Computed values

formula	space group	case	theory	result
monoclinic Y2OS2	P21/c	-	PBE0	calculated lowest direct band-gap energy E_dir 4.439 eV
monoclinic ZrPt2Se6	C2/m	+2.4% biaxial strain in the (001) plane, other dimensions held	evGW0@PBEsol	calculated lowest direct band-gap energy E_dir 1.384 eV
orthorhombic Hf2SnSiO8	Imm2	-	HSE06@PBE	calculated lowest direct band-gap energy E_dir 4.405 eV
triclinic C8H7IO2Ru	P-1	-	HSE06+D3(BJ)	calculated lowest direct band-gap energy E_dir 3.448 eV
rhombohedral MgCdSSe	R3m	-	r2SCAN+D4	calculated lowest direct band-gap energy E_dir 1.755 eV
Ge2SeTe	-	sheet	HSE12s	calculated lowest direct band-gap energy E_dir 0.985 eV; directionally averaged hole effective mass (harmonic mean) 0.105 m0
triclinic C18H4Br4N4S4	P-1	at 2 GPa	HSEsol	calculated lowest direct band-gap energy E_dir 1.939 eV
triclinic C50H48N6Se2	P-1	-	HSE06+D3(BJ)	calculated lowest direct band-gap energy E_dir 1.413 eV; directionally averaged hole effective mass (harmonic mean) 2.457 m0